First-principles data

Task: estimate the r2SCAN+rVV10 result for orthorhombic Sr2Si(100) on SiO2(001) (I-42d).
Answer: minimum interfacial distance 2.25 Å